Computed values

When B on Ga's site next to F on N's site in wurtzite GaN in P63mc (charge +1, spin 1/2, about C1 symmetry, nucleus: Ga with 3 N at 1.95 to 1.96 Å, with the most spin) is calculated with PBEsol on HSE06 geometries (remark: this charge is never the stable one), the ⁶⁹Ga quadrupolar coupling constant C<sub>Q</sub> is 36.2 MHz and the net spin within the atom's Voronoi cell is 0.302 electrons.

When the point defect Re<sub>Ga</sub> in beta-Ga<sub>2</sub>O<sub>3</sub> in C2/m (charge +1, spin 3/2, on the Ga site with 6 O at a mean 2.00 Å, about Cs symmetry, nucleus: Ga with 4 O at 1.82 to 1.85 Å, 3.39 Å from the atom with the most spin, mean of 2 alike) is calculated with HSE06, the ⁶⁹Ga quadrupolar coupling constant C<sub>Q</sub> is -20.7 MHz, the asymmetry parameter of the electric-field-gradient (EFG) tensor is 0.75, the net spin within the atom's Voronoi cell is 0.005 electrons, the spin-up minus spin-down s occupation in the atom's PAW sphere is 0.002 electrons, the integrated p spin density inside the atomic PAW sphere is 0.003 electrons and the d-projected spin magnetization within the atom's PAW sphere is 0.002 electrons.